First-principles data

Formula, System, Functional, Shortest Fe-Fe internuclear distance in the cluster [angstrom], Shortest bond length to surface C [angstrom], Q_Bader of the cluster [e], "Cluster-projected net spin moment, Hirshfeld scheme [Bohr magnetons]", "Adhesion energy of the cluster to the support, without cluster relaxation energy (positive = attractive) [eV]"
cluster of 4 Fe atoms on graphene, energetically best arrangement flat on the substrate, r²SCAN+rVV10, 2.18, 2.23, 1.23, 13.0, 1.40